Calculated properties

[LAK on r²SCAN geometries] amorphous form of InGaZnO4, O atom (bonded to 1 In, 1 Ga and 1 Zn; 2.84 Å from the defect) at an O vacancy (charge 0; the missing O was bonded to 3 In and 1 Zn; nearest metals In at 1.7 Å, Zn at 1.7 Å, In at 2.3 Å, In at 2.6 Å and Ga at 3.6 Å) (remark: such values missed their lab check; a learned potential made the glass): C_Q (e²qQ/h) of ¹⁷O = 4.79 MHz